We ran TPSS on Hf3NbCN3 in I4mm and found that its density of states N(E) averaged over approximately EF ± 0.2 eV is 0.270 states/eV per atom. When In4CuAu in P4/mmm (+1% (110) biaxial strain, out-of-plane dimension fixed) is calculated with DFT-r2SCAN, the density of states N(E) averaged over approximately EF ± 0.2 eV is 0.330 states/eV per atom, the E_strain is 2.085 meV atom⁻¹ and the avg. in-plane stress (+ = tension) is 1.533 GPa. We ran DFT-HSE06 on LaC8 in P6/mmm and found that its density of states N(E) averaged over approximately EF ± 0.2 eV is 0.146 states/eV per atom. We ran rev-vdW-DF2 on Hf2Se3Te in Cm (at 2 GPa) and found that its density of states N(E) averaged over approximately EF ± 0.2 eV is 0.113 states/eV per atom. When In2GaZnAu4Ba2 in C222 (+1% (001) biaxial strain) is calculated with HSE12s, the density of states N(E) averaged over approximately EF ± 0.2 eV is 0.488 states/eV per atom, the E_strain is 0.382 meV atom⁻¹ and the avg. in-plane stress (+ = tension) is 0.269 GPa. When InTi4MgN2 in P-6m2 is calculated with DFT-PBEsol, the density of states N(E) averaged over approximately EF ± 0.2 eV is 0.562 states/eV per atom, the GH is 85.32 GPa, the polycrystalline Young's modulus (Hill) is 209.2 GPa, the C11 is 251.4 GPa, the C12 is 66.69 GPa and the C13 is 69.32 GPa. We ran MS2 on MgHgS2 in I41/amd and found that its density of states N(E) averaged over approximately EF ± 0.2 eV is 0.143 states/eV per atom. We ran mBEEF on WGeSi in C2/c and found that its density of states N(E) averaged over approximately EF ± 0.2 eV is 0.373 states/eV per atom.